Simulation summary

slab model of the orthorhombic Pca21 Hf₀.₅Zr₀.₅O₂ (011) surface (free-standing, 8 cation layers), alternating hafnium and zirconium planes, polar c axis, oxygen replaced with chlorine in a 1:2 ratio, 1 O replaced for every 37 Å² of each face, faces designated by the polarization as cut by r2SCAN+rVV10 (remark: not checked against measurements; the film left that phase as it relaxed, and what it became depends on the search) → cation layer 1–2 spacing (numbering from the +P face) 1.509 Å, cation layer 2–3 spacing (numbering from the +P face) 1.971 Å, cation layer 3–4 spacing (numbering from the +P face) 1.704 Å, cation layer 4–5 spacing (numbering from the +P face) 1.859 Å, cation layer 5–6 spacing (numbering from the +P face) 1.737 Å, cation layer 6–7 spacing (numbering from the +P face) 1.935 Å